SevenNet-l3i5 (machine-learned potential) run on Ag5 Al4 Zn3 (Cm) (remark: doubtful: the cell and its end members may not have kept one structure) finished: alloy formation enthalpy from the Cmcm parent compounds Ag₂Al and Zn₂Al = -18.54 meV/atom